DFT results

Bi2Ti2SrO (space group P4/mmm); DFT-r2SCAN; Wulff-averaged surface energy 0.64 J/m2; Wulff area fraction of the main facet family 43 %; Wulff shape flatness 1.55; elongation of the Wulff shape 1; particle sphericity from the Wulff construction 0.91; formation energy of a 5-nanometer particle -1.235 eV per atom
Nb5TiC5 (space group Cm); DFT-PBEsol; Wulff-averaged surface energy 2.21 J/m2; Wulff area fraction of the main facet family 64.3 %; Wulff shape flatness 1.01; elongation of the Wulff shape 1.03; particle sphericity from the Wulff construction 0.82; formation energy of a 5-nanometer particle -0.513 eV per atom